DFT results

| Compound | Space group | Case | Functional | Remark | Bulk modulus B0 [GPa] |
|---|---|---|---|---|---|
| Zn4MnSe4Te | No. 82 | cell parameters taken from Cd4MnSe4Te | DFT (r2SCAN) | - | 24 |
| PbHg2SeTe2 | No. 139 | - | MACE-MPA-0 (machine-learned potential) | - | 31 |
| MnPbF6 | No. 2 | cell parameters taken from MnSnF6 | DFT (PBEsol) | - | 8 |
| Cs2TeCl4Br2 | I4/mmm | - | DFT (PBEsol) | - | 11 |
| LiCa2CuO4 | No. 123 | - | MACE-MPA-0 (machine-learned potential) | - | 110 |
| W2AuSe4 | No. 227 | - | DFT (r2SCAN) | doubtful: the cells may be in different spin or electronic states, so their differences needn't come from the stated change | 107 |
| Ta5Hf4Ni | No. 123 | - | PET-OMat-S (machine-learned potential) | - | 138 |
| YRh2GaSn | P4/nmm | - | DFT (PBEsol) | - | 134 |
| Hf3ZrC2Te2 | No. 156 | - | DFT (r2SCAN) | - | 148 |
| MnFe5Ga6 | No. 71 | - | PET-OMat-S (machine-learned potential) | not the ground state | 96 |
| KAlTe2 | No. 66 | - | SevenNet-l3i5+D3(BJ) (machine-learned potential) | - | 14 |
| Cu5Co7 | No. 156 | - | PET-OMat-S (machine-learned potential) | - | 164 |